{"compound": "Li24CoNb7O32", "space_group": "Cm", "method": "r2SCAN", "ΔEf [eV/atom]": -2.49}
{"compound": "BaSrPrNbO6", "space_group": "P-1", "method": "HSE06", "remark": "4f levels left out", "theoretical direct gap Eg^dir [eV]": 4.73}
{"compound": "Na2TiBr6", "space_group": "R-3", "method": "HSE06+D3", "ΔEf [eV/atom]": -1.47}
{"compound": "zinc carbodiimide", "space_group": "I-42d", "method": "r2SCAN", "density [g/cm3]": 3.34, "formation energy with respect to competing phases [meV/atom]": -132, "cohesive energy [eV/atom]": 4.80}